Simulation summary

Zr(NMe2)4 adsorbed on amorphous HfO2 with 6.7 OH per nm² (undissociated, 0.84 molecules/nm²) was studied in r2SCAN+rVV10 (remark: one small patch, and a learned potential made the glass; at best metastable, as a reacted form is lower in r2SCAN+rVV10; a bond of the surface opens), where its shortest N_ads–Hf_surf bond distance equals 2.32 Å, its shortest Zr_ads–O_surf bond distance equals 2.17 Å, its min. d(H···N), H-bond with surface O-H as the donor equals 1.90 Å, its largest Δr(Zr–N) upon adsorption equals 0.233 Å and its largest Δr(C–N) upon adsorption equals 0.023 Å.